Calculated properties

formula, space group, system, functional, remark, bulk resistivity at room temperature [μΩ·cm]
rhombohedral C3MoNbZr2, R3m, at the lattice parameters of Ta2NbMoC3, DFT (PBEsol), -, 35
hexagonal Cu5Pd, P-62m, at the lattice parameters of PdZn5, DFT (PBEsol), -, 5
rhombohedral Ca2Cu3Si, R-3m, at the lattice parameters of Ca2Ir3Si, DFT (PBEsol), -, 18
orthorhombic Ag2MoTa4W, Amm2, -, DFT (PBEsol), -, 51
orthorhombic Sn2Ti, Fddd, -, r2SCAN meta-GGA, -, 19
orthorhombic Al4Ru3Zn, Pmmm, -, DFT (PBEsol), -, 12
Hf2Nb2In, I4/mmm, -, r2SCAN meta-GGA, -, 34
trigonal C2TaTi, P-3m1, -, DFT (PBEsol), -, 24
trigonal MoNV, P3m1, -, DFT (PBEsol), -, 19
HfTi3C2N2, I4/mmm, -, DFT (PBEsol), -, 18
hexagonal CMoNbRu, P-6m2, -, DFT (PBEsol), -, 35
TaNbVN3, P-6, -, DFT (PBEsol), -, 22
orthorhombic Pt3Zn, Cmmm, -, r2SCAN meta-GGA, -, 7
cubic AuHfMoZr, F-43m, -, DFT (PBEsol), -, 19
tetragonal Cu3Ge, P4/mmm, at the lattice parameters of Pd3Ge, DFT (PBEsol), -, 17
tetragonal Ga2IrPdSr, I-4m2, -, r2SCAN meta-GGA, -, 23
cubic NbNiSn, F-43m, -, r2SCAN meta-GGA, -, 77
cubic IrNi3, Pm-3m, -, r2SCAN meta-GGA, -, 8
orthorhombic Mo2NiRh, Pmm2, at the lattice parameters of Mo2IrRh, r2SCAN meta-GGA, -, 23
tetragonal AgGaW, P4/nmm, -, DFT (PBEsol), -, 34
tetragonal InTi3Zn2, P4/mmm, -, DFT (PBEsol), -, 27
W2Ru3Ir3, Amm2, -, DFT (PBEsol), -, 12
rhombohedral Mg4NiRh3, R-3m, -, r2SCAN meta-GGA, -, 5
V2Ni2GeSi, P4mm, -, DFT (PBEsol), -, 34
trigonal AgAl3Cu4, P3m1, -, r2SCAN meta-GGA, -, 11
orthorhombic AlNi4Y, Cmmm, -, DFT (PBEsol), -, 13
trigonal Co2Ge2Si, P-3m1, -, DFT (PBEsol), -, 45
tetragonal MoRh2Zn, I4/mmm, -, DFT (PBEsol), -, 22
orthorhombic AlBaGeSr, Amm2, -, DFT (PBEsol), doubtful, 111
rhombohedral Mg3Rh4Zr, R-3m, -, r2SCAN meta-GGA, -, 7
TiHfNiAu, P4mm, on the lattice of TiTaNiAu, r2SCAN meta-GGA, -, 17
PtPd6Cu, Fm-3m, -, DFT (PBEsol), -, 9